Computed values

According to r²SCAN+U, K2Sr6CrTi4Os3O24 (R-3m) has a max. atomic moment of 2.24 μ_B, a magnetization of 0.15 T and an energy of the lowest non-ferromagnetic order relative to the ferromagnetic state of -181 meV per magnetic atom.
According to r²SCAN, Y<sub>7</sub>B (Cmcm, no. 63) (remark: the magnetic order is undecided) has a max. atomic moment of 0.41 μ_B, a magnetization of 0.21 T, a magnitude of the spin polarization at the Fermi level of 4 % and an energy of the lowest non-ferromagnetic order relative to the ferromagnetic state of 0.0 meV per magnetic atom.
At the r²SCAN+U level, Mn2MoO5 (I41/amd) shows a max. atomic moment of 4.22 μ_B, a magnetization of 0.00 T and an energy of the lowest non-ferromagnetic order relative to the ferromagnetic state of -36 meV per magnetic atom.
At the r²SCAN level, TiMo<sub>3</sub>Sn<sub>2</sub> (P4/mbm, no. 127) shows a max. atomic moment of 1.16 μ_B, a magnetization of 0.00 T, a magnitude of the spin polarization at the Fermi level of 0.00 % and an energy of the lowest non-ferromagnetic order relative to the ferromagnetic state of -60 meV per magnetic atom.
According to r²SCAN, Sr<sub>2</sub>Nb<sub>2</sub>O<sub>5</sub> (Ibam, no. 72) (remark: the magnetic order is undecided) has a max. atomic moment of 0.31 μ_B, a magnetization of 0.03 T, a magnitude of the spin polarization at the Fermi level of 46 % and an energy of the lowest non-ferromagnetic order relative to the ferromagnetic state of -1 meV per magnetic atom.
According to r²SCAN, YZr<sub>4</sub>O<sub>9</sub> (P1, no. 1) (remark: the magnetic order is undecided) has a max. atomic moment of 0.16 μ_B, a magnetization of 0.07 T and an energy of the lowest non-ferromagnetic order relative to the ferromagnetic state of 0.0 meV per magnetic atom.
At the r²SCAN level, ThMnZnSi (Cmcm, no. 63) shows a max. atomic moment of 3.47 μ_B, a magnetization of 0.00 T, a magnitude of the spin polarization at the Fermi level of 0.00 % and an energy of the lowest non-ferromagnetic order relative to the ferromagnetic state of -125.6 meV per magnetic atom.
According to r²SCAN+U, Ca<sub>4</sub>V<sub>3</sub>O<sub>7</sub> (R-3m, no. 166) has a max. atomic moment of 2.22 μ_B, a magnetization of 0.00 T and an energy of the lowest non-ferromagnetic order relative to the ferromagnetic state of -112 meV per magnetic atom.
At the r²SCAN+U level, CuMn<sub>3</sub>O<sub>4</sub> (C2/m, no. 12) shows a max. atomic moment of 4.08 μ_B, a magnetization of 0.00 T, a magnitude of the spin polarization at the Fermi level of 0.00 % and an energy of the lowest non-ferromagnetic order relative to the ferromagnetic state of -21 meV per magnetic atom.
At the r²SCAN+rVV10 level, V<sub>3</sub>PdSb<sub>3</sub> (P3<sub>1</sub>12, no. 151) shows a max. atomic moment of 2.21 μ_B, a magnetization of 0.01 T, a magnitude of the spin polarization at the Fermi level of 5 % and an energy of the lowest non-ferromagnetic order relative to the ferromagnetic state of -166.2 meV per magnetic atom.
According to HSE06, TlMg2OsO6 (P-1) has a max. atomic moment of 1.44 μ_B and an energy of the lowest non-ferromagnetic order relative to the ferromagnetic state of -18 meV per magnetic atom.
According to r²SCAN, Sr<sub>2</sub>MoOS<sub>3</sub> (P-1, no. 2) (remark: the magnetic order is undecided) has a max. atomic moment of 0.37 μ_B, a magnetization of 0.02 T, a magnitude of the spin polarization at the Fermi level of 59 % and an energy of the lowest non-ferromagnetic order relative to the ferromagnetic state of 0.0 meV per magnetic atom.
At the r²SCAN+rVV10 level, SnVO<sub>3</sub>F (Pmn2<sub>1</sub>, no. 31) (remark: the magnetic order is undecided) shows a max. atomic moment of 1.52 μ_B, a magnetization of 0.34 T, a magnitude of the spin polarization at the Fermi level of 85 % and an energy of the lowest non-ferromagnetic order relative to the ferromagnetic state of 0.0 meV per magnetic atom.
At the r²SCAN level, TaMo₂MnC₂ (Pc) shows a max. atomic moment of 2.78 μ_B, a magnetization of 0.41 T, a magnitude of the spin polarization at the Fermi level of 5 % and an energy of the lowest non-ferromagnetic order relative to the ferromagnetic state of 21.8 meV per magnetic atom.
At the r²SCAN+U level, MgAl<sub>4</sub>V<sub>3</sub>B<sub>4</sub>O<sub>16</sub> (Pm, no. 6) shows a max. atomic moment of 2.25 μ_B, a magnetization of 0.00 T and an energy of the lowest non-ferromagnetic order relative to the ferromagnetic state of -17 meV per magnetic atom.
At the r²SCAN level, YScFe<sub>2</sub>Si<sub>2</sub> (P4/nmm, no. 129) shows a max. atomic moment of 2.62 μ_B, a magnetization of 0.00 T, a magnitude of the spin polarization at the Fermi level of 0.00 % and an energy of the lowest non-ferromagnetic order relative to the ferromagnetic state of -7 meV per magnetic atom.
According to r²SCAN+rVV10, V<sub>2</sub>P<sub>3</sub> (Cmcm, no. 63) has a max. atomic moment of 0.83 μ_B, a magnetization of 0.00 T, a magnitude of the spin polarization at the Fermi level of 0.00 % and an energy of the lowest non-ferromagnetic order relative to the ferromagnetic state of -16.8 meV per magnetic atom.
At the r²SCAN level, CaTiVCoCu (P-3m1, no. 164) (remark: the magnetic order is undecided) shows a max. atomic moment of 1.32 μ_B, a magnetization of 0.10 T, a magnitude of the spin polarization at the Fermi level of 38 % and an energy of the lowest non-ferromagnetic order relative to the ferromagnetic state of 2 meV per magnetic atom.
According to r²SCAN+rVV10, CuMnGaO<sub>4</sub> (Imma, no. 74) has a max. atomic moment of 2.77 μ_B, a magnetization of 0.49 T and an energy of the lowest non-ferromagnetic order relative to the ferromagnetic state of 1.3 meV per magnetic atom.
At the r²SCAN level, Fe<sub>5</sub>Pt<sub>2</sub> (C2/m, no. 12) shows a max. atomic moment of 3.06 μ_B, a magnetization of 2.00 T, a magnitude of the spin polarization at the Fermi level of 63 % and an energy of the lowest non-ferromagnetic order relative to the ferromagnetic state of 99 meV per magnetic atom.
At the r²SCAN+U level, CoFe<sub>4</sub>In<sub>3</sub>O<sub>12</sub> (P6<sub>3</sub>/mmc, no. 194) (remark: the magnetic order is undecided) shows a max. atomic moment of 3.83 μ_B and a magnetization of 0.00 T.
At the r²SCAN level, Ti<sub>7</sub>Ge (Pma2, no. 28) (remark: the magnetic order is undecided) shows a max. atomic moment of 0.43 μ_B, a magnetization of 0.01 T, a magnitude of the spin polarization at the Fermi level of 6 % and an energy of the lowest non-ferromagnetic order relative to the ferromagnetic state of -1 meV per magnetic atom.
According to r²SCAN, Ho<sub>2</sub>Fe<sub>2</sub>Ge<sub>2</sub>C (C2/m, no. 12) (remark: 4f moments left out) has a max. atomic moment of 2.04 μ_B, a magnetization of 0.00 T, a magnitude of the spin polarization at the Fermi level of 0.00 % and an energy of the lowest non-ferromagnetic order relative to the ferromagnetic state of -169 meV per magnetic atom.
According to HSE06+D3, MnWO₄(SeO₃) (P2₁/c) (remark: the magnetic order is undecided) has a max. atomic moment of 2.53 μ_B and a magnetization of 0.30 T.